First-principles data

compound	space group	system	method	result
NdRh3B2	P6/mmm	-	r2SCAN meta-GGA	spread of the superconducting gap over the Fermi surface in r2SCAN, with any correction for spin-orbit coupling 90 %; London penetration depth without defects in r2SCAN, with any correction for spin-orbit coupling 52 nm; coherence length without defects in r2SCAN, with any correction for spin-orbit coupling 113 nm; product of λ and the phonons' mean square energy 428 meV²; logarithmic mean energy of the phonons that couple in r2SCAN, with any correction for spin-orbit coupling 14.4 meV
monoclinic Ba4Sn2Bi5	P2/m	-	r2SCAN+rVV10	resistivity times mean free path 27.5 10⁻¹⁶ Ω m²; resistivity times mean free path, along the best axis 21.7 10⁻¹⁶ Ω m²; resistivity times mean free path, along the worst axis 45.8 10⁻¹⁶ Ω m²; spin polarisation of the current, negative for the minority spin 0.00 %
BiAl2Se4	P4/nnc	(100) surface	r2SCAN+rVV10	surface energy 0.36 J/m²
tetragonal GdAuTe2	P-42_1m	-	r2SCAN+rVV10	density 8.80 g/cm³; energy above competing phases 59 meV/atom; cohesive energy 4.27 eV/atom